Computed values

LiCd2GaTe4 (I-42m)
functional: PBEsol+D3(BJ)
elastic stiffness coefficient c33: 50.71 GPa
elastic stiffness coefficient c44: 18.65 GPa
highest Γ-point phonon frequency of the simulation cell: 354.2 cm-1
Poisson's ratio (Voigt–Reuss–Hill average): 0.352
polycrystalline longitudinal sound velocity: 3.222 km s⁻¹
transverse elastic wave velocity in the polycrystal: 1.539 km s⁻¹